DFT results

[DFT-r2SCAN] c-boron nitride, titanium–vacancy pair moving on the boron sublattice, path: the lowest for long-range travel, charge -2 (remark: not checked against measurements): lowest principal value of the saddle's elastic dipole less the ground state's orientation average (positive if it expands the crystal) = -18.7 eV, middle principal value of the saddle's elastic dipole less the ground state's orientation average (positive if it expands the crystal) = 3.6 eV, highest principal value of the saddle's elastic dipole less the ground state's orientation average (positive if it expands the crystal) = 22.9 eV
[DFT-r2SCAN] sphalerite (zinc(II) sulfide), aluminum diffusing interstitially, path: the lowest for long-range travel, charge +1 (remark: a rival form or path lies close; not checked against measurements): lowest principal value of the saddle's elastic dipole less the ground state's orientation average (positive if it expands the crystal) = -2.5 eV, middle principal value of the saddle's elastic dipole less the ground state's orientation average (positive if it expands the crystal) = -0.6 eV, highest principal value of the saddle's elastic dipole less the ground state's orientation average (positive if it expands the crystal) = 11.5 eV
[DFT-HSE06] theta-aluminium oxide in C2/m, monoclinic, calcium–vacancy pair moving on the aluminum sublattice, path: the lowest for long-range travel along one line, charge -4 (remark: depends on the cell's size; a rival form or path lies close; not checked against measurements): lowest principal value of the saddle's elastic dipole less the ground state's orientation average (positive if it expands the crystal) = -5.1 eV, middle principal value of the saddle's elastic dipole less the ground state's orientation average (positive if it expands the crystal) = 11.3 eV, highest principal value of the saddle's elastic dipole less the ground state's orientation average (positive if it expands the crystal) = 32.6 eV
[DFT-HSE06] gallium(III) phosphide, boron diffusing interstitially, path: the lowest for long-range travel, charge -1 (remark: a rival form or path lies close; not checked against measurements): lowest principal value of the saddle's elastic dipole less the ground state's orientation average (positive if it expands the crystal) = -6.1 eV, middle principal value of the saddle's elastic dipole less the ground state's orientation average (positive if it expands the crystal) = 0.1 eV, highest principal value of the saddle's elastic dipole less the ground state's orientation average (positive if it expands the crystal) = 11.8 eV